Simulation summary

Formula, Symmetry, Case, Method, Remark, Result
Nb2MoO6, P4_2/mnm, -, HSE06 hybrid DFT, -, computed smallest valence-to-conduction band separation at the same k-point 0.90 eV
ScHf3S6(010) surface, C2/m, -, r2SCAN+rVV10, -, specific surface energy 0.94 J m⁻²
Hg7Cd24AuTe32, P-42m, -, r2SCAN+rVV10, -, density 6.31 g cm⁻³; decomposition energy (negative if stable) 18 meV atom⁻¹; energy of cohesion 2.30 eV atom⁻¹; electronic DOS g(EF) 0.21 per eV per atom
Zn8Te7S, F-43m, -, HSE06 hybrid DFT, -, computed bandgap 1.69 eV
SnTe2(112) surface, I4/mcm, -, r2SCAN+rVV10, -, specific surface energy 0.26 J m⁻²
NbVO5, Pnma, wavelength: 350, "HSE06 with independent particles, at long wavelengths", -, "static refractive index (HSE06, independent-particle approximation) 2.05; Δn(ω→0) (IPA on HSE06 bands) 0.024"
Ba2Mn(AsO4)2(100) surface, P2_1/c, -, r2SCAN+U, -, specific surface energy 0.65 J m⁻²
Pr3AsS5Cl2, Cc, -, r2SCAN+rVV10, -, E_form -2.03 eV atom⁻¹
Hg3In2S6, R3, -, G0W0 with spin-orbit coupling, -, computed bandgap 1.60 eV
LiAlTe2, I-42d, -, optB86b-vdW, -, Wulff-averaged surface energy 0.50 J m⁻²; Wulff area fraction of the main facet family 40 %; flatness of the crystal's equilibrium form 1; elongation of the Wulff polyhedron 1.116; sphericity Ψ of the equilibrium particle shape 0.93; formation energy E_f of 5 nm NPs -0.586 eV atom⁻¹
ScTaGe, I4/mmm, -, r2SCAN meta-GGA, the magnetic order is undecided, largest atom-resolved magnetic moment 0.18 Bohr magnetons; magnetization 0.00 T; absolute value of the spin polarization at EF 0.00 %; magnetic energy difference ΔE = E_other − EFM (lowest-energy other order) -3 meV per magnetic atom
Be4Te3Se, I-42m, (102) surface, r2SCAN+rVV10, -, specific surface energy 0.59 J m⁻²